Calculated properties

We ran rev-vdW-DF2 on MnS2 in P63mc and found that its lattice parameter a is 3.298 Å, its lattice parameter c is 11.07 Å, its ρ is 3.791 g/cm³, its mean nearest-neighbour distance is 2.321 Å, its minimum distance from Mn to its nearest neighbors is 2.319 Å and its longest Mn bond length in the first coordination shell is 2.325 Å. Experiment gives MnS2 (hauerite, Pa-3) a density of 3.46 g/cm³ (from specific gravity).